Calculated properties

formula, symmetry, case, method, "PL FWHM (300 K, hole capture, initial charge +1) [eV]"
Sr2NF, Fd-3m, N vacancy, r2SCAN with HSE06 band edges, 0.42